First-principles data

r²SCAN+U predicts that CaEu₂Cu₂O₆ in C2/c has a Eu atomic magnetic moment μ(Eu) of 6.02 μ_B and a Cu atomic magnetic moment μ(Cu) of 0.61 μ_B.

DFT (r2SCAN) predicts that Ta₂Fe₂₁B₆ in Fm3̄m has a Ta atomic magnetic moment μ(Ta) of -0.61 μ_B and a B atomic magnetic moment μ(B) of -0.20 μ_B.

DFT (r2SCAN) gives ScMg₂Co₉ in R3̄m a Sc atomic magnetic moment μ(Sc) of -0.39 μ_B and a Mg atomic magnetic moment μ(Mg) of -0.11 μ_B.

DFT (r2SCAN) predicts that VMnRu₂ in P4/mmm has a V atomic magnetic moment μ(V) of 0.21 μ_B, a Mn atomic magnetic moment μ(Mn) of 3.50 μ_B and a Ru atomic magnetic moment μ(Ru) of 0.05 μ_B.

DFT (r2SCAN) predicts that TiNiPdPt in I-4m2 has a Ti atomic magnetic moment μ(Ti) of -0.08 μ_B, a Ni atomic magnetic moment μ(Ni) of 0.29 μ_B and a Pd atomic magnetic moment μ(Pd) of 0.05 μ_B.

r²SCAN+rVV10 predicts that C₂₀H₃₂CoN₆O₁₂ in P1̄ has a Co atomic magnetic moment μ(Co) of 2.58 μ_B.

DFT (r2SCAN) gives Cu₄FeS₄ in I4̄2m a Fe atomic magnetic moment μ(Fe) of 3.21 μ_B and a S atomic magnetic moment μ(S) of 0.08 μ_B.

DFT (r2SCAN) gives NiIr in R3̄m a Ni atomic magnetic moment μ(Ni) of 0.89 μ_B and an Ir atomic magnetic moment μ(Ir) of 0.45 μ_B.

r²SCAN+U predicts that Cu₂CrO₄ in I4₁/amd has a Cu atomic magnetic moment μ(Cu) of 0.64 μ_B, a Cr atomic magnetic moment μ(Cr) of -1.41 μ_B and an O atomic magnetic moment μ(O) of 0.11 μ_B.

r²SCAN+U gives Bi₂MgCoO₆ in P2₁/c a Bi atomic magnetic moment μ(Bi) of 0.03 μ_B and a Co atomic magnetic moment μ(Co) of 0.14 μ_B.

DFT (r2SCAN) predicts that Fe4Ni5 in I4/mmm has a Fe atomic magnetic moment μ(Fe) of 3.04 μ_B.

DFT (r2SCAN) gives Sc₂Ni₉Al in P4/mmm a Sc atomic magnetic moment μ(Sc) of -0.08 μ_B and an Al atomic magnetic moment μ(Al) of -0.03 μ_B.

r²SCAN+U+rVV10 predicts that CuMnBr5 in C2/c has a Cu atomic magnetic moment μ(Cu) of -0.47 μ_B and a Mn atomic magnetic moment μ(Mn) of 4.08 μ_B.

DFT (r2SCAN) predicts that NaCu3MnS4 in P-43m has a Cu atomic magnetic moment μ(Cu) of -0.09 μ_B, a Mn atomic magnetic moment μ(Mn) of 3.08 μ_B and a S atomic magnetic moment μ(S) of -0.04 μ_B.

DFT (r2SCAN) predicts that Ba₂Sr₉Ca in P4/mmm has a Ba atomic magnetic moment μ(Ba) of 0.04 μ_B and a Ca atomic magnetic moment μ(Ca) of 0.07 μ_B.

DFT (r2SCAN) gives ZrNi₉Zn₂ in R3̄m a Zr atomic magnetic moment μ(Zr) of -0.08 μ_B.